Simulation summary

r²SCAN+SOC predicts that La2WN4 (001) [Fddd] (13.1 Å film) has a CBM depth below vacuum of 3.53 eV.
HSE06 gives a freestanding sheet of WSTe a CBM depth below vacuum of 3.50 eV.